Simulation summary

crystal	case	theory	remark	adsorbate binding energy (negative = attractive) [eV]
O3 adsorbed on Ir(111) precovered with 1.2 (MeCp) per nm²	1.61 nm² cell	r2SCAN+rVV10//rev-vdW-DF2	the same calculation in rev-vdW-DF2 missed its lab check on clean surfaces; an adsorbed state may be short-lived; it may split as it lands	-3.30